We ran Boltzmann equation in r2SCAN+rVV10, with Ga's mass set to 7 on Hf2GaN [#194] (temperature: 300, mass of: Ga, mass: 7.0) (remark: without scattering by electrons; metallic, and in good metals electrons carry most of the heat; the lattice part leaves out scattering by electrons, so may be too high) and found that its r2SCAN lattice thermal conductivity κ_lat in the b direction at 300 K from the Boltzmann transport equation with one element's mass altered is 61.65 W/mK and its r²SCAN Boltzmann transport lattice thermal conductivity κ_lat along c at 300 K with an artificial mass for one element is 34.60 W/mK. When the (0 1 1) surface of Na2HgF6 [#58] is calculated with r²SCAN, the surface energy is 0.27 J m-2. We ran HSE on potassium tetrabromoplatinate(II) (K2PtBr4) [#123] and found that its theoretical VBM–CBM gap is 2.81 eV. When Er4CdS7 [Cm] is calculated with HSE (remark: 4f levels left out), the theoretical VBM–CBM gap is 1.92 eV.